First-principles data

cubic sodium chloride (110) on hexagonal molybdenum ditelluride (0001) | r2SCAN+rVV10 | ideal work of separation: 0.244 J m-2 | minimum atom–atom distance between film and substrate: 3.39 angstrom | interfacial dipole energy: 0.196 eV
Ti₆Sn₂O in P3̄m1 | r2SCAN | average volume per atom: 16.1 Å^3/atom
cubic calcium fluoride (111) deposited on tetragonal bismuth oxyselenide (101) | r2SCAN+rVV10 with HSE06 band edges | band offset VBM(CaF₂) − VBM(Bi₂O₂Se): -5.07 eV | band offset CBM(CaF₂) − CBM(Bi₂O₂Se): 3.47 eV
cadmium selenide (0001̄)–gadolinium interface | r2SCAN with HSE06 band edges (remark: this method failed a lab check: a barrier's change between two contacts on one III–V crystal; this method failed a lab check: a barrier's change between two nitrides or other such compounds on Si or Ge; 4f levels left out) | Schottky barrier to the conduction band: -0.137 eV | Schottky barrier to the valence band: 1.55 eV
interface of Ga₀.₃₁₂₅In₀.₆₈₇₅As with Al₀.₆₈₇₅In₀.₃₁₂₅As (substrate: In₀.₂₅Ga₀.₇₅As(001)) | HSE06 + SOC | band offset CBM(In₀.₃₁₂₅Al₀.₆₈₇₅As) − CBM(In₀.₆₈₇₅Ga₀.₃₁₂₅As): 0.933 eV | band offset VBM(In₀.₆₈₇₅Ga₀.₃₁₂₅As) − VBM(In₀.₃₁₂₅Al₀.₆₈₇₅As): 0.465 eV | calculated bandgap of Ga0.3125In0.6875As: 0.505 eV | calculated bandgap of Al0.6875In0.3125As: 1.90 eV
R-3m CuGaO2(01-12) on P4/ncc Sr3SiO5(101) | r2SCAN+rVV10 with HSE06 band edges | band offset VBM(CuGaO₂) − VBM(Sr₃SiO₅): 1.03 eV | band offset CBM(CuGaO₂) − CBM(Sr₃SiO₅): -2.14 eV
β-Al0.75In0.25GaO3/β-Al1.5In0.25Ga0.25O3 on β-Al0.75In0.25GaO3(010) | a dielectric-dependent hybrid + SOC | band offset CBM(β-Al₁.₅In₀.₂₅Ga₀.₂₅O₃) − CBM(β-Al₀.₇₅In₀.₂₅GaO₃): 0.461 eV | calculated bandgap of β-Al₀.₇₅In₀.₂₅GaO₃: 5.55 eV | calculated bandgap of β-Al₁.₅In₀.₂₅Ga₀.₂₅O₃: 6.19 eV
Pt₄InSn in Pmc2₁, (130)-oriented surface | r2SCAN | surface energy γ: 1.16 J m-2
interface of Al₀.₅In₀.₅As with In₀.₃₁₂₅Ga₀.₆₈₇₅As₀.₁₂₅Sb₀.₈₇₅ (substrate: In₀.₇₅Al₀.₂₅As(110)) | HSE06 + SOC | band offset CBM(In₀.₃₁₂₅Ga₀.₆₈₇₅As₀.₁₂₅Sb₀.₈₇₅) − CBM(In₀.₅Al₀.₅As): 0.235 eV | band offset VBM(In₀.₅Al₀.₅As) − VBM(In₀.₃₁₂₅Ga₀.₆₈₇₅As₀.₁₂₅Sb₀.₈₇₅): -1.04 eV | calculated bandgap of Al0.5In0.5As: 1.16 eV | calculated bandgap of In₀.₃₁₂₅Ga₀.₆₈₇₅As₀.₁₂₅Sb₀.₈₇₅: 0.347 eV
FeB in I4₁/amd | r2SCAN | calculated energy gap: 0.00 eV [expt.: FeB (Pnma): band gap 0 eV (a metal, no gap)]
amorphous Si0.6Sr0.4O1.6 on GaN | dielectric-dependent PBE0 (remark: a learned potential made the glass) | calculated E_g of the dielectric: 7.72 eV
rhombohedral Pt₃Te₄(0001) on orthorhombic lanthanum yttrium oxide (110) | r2SCAN+rVV10 (remark: this method failed a lab check: work of separation) | ideal work of separation: 0.477 J m-2